Compound	System	Method	Remark	Core-level C 1s binding energy (from the Fermi level, calibrated to one measured line) [eV]
Ru(0001), with a quarter layer of O in hcp hollows (2×2)	C atom (bonded to H, 2 C and Pt; one of 2 alike) of intact adsorbed Pt(MeCp)Me3, coverage 0.99 per nm²	PBEsol ΔSCF on r2SCAN+rVV10 geometries	its lab check passed, but had no case like this; partly dissociated, with a bond stretched by over 18%	284.11
clean (110) surface of RuAl	C atom (bonded to H and 2 C, and to Ru of the surface; one of 4 alike) of intact adsorbed CpH, coverage = 1.00/nm2	r2SCAN ΔSCF on r2SCAN+rVV10 geometries	its lab check passed, but had no case like this	283.69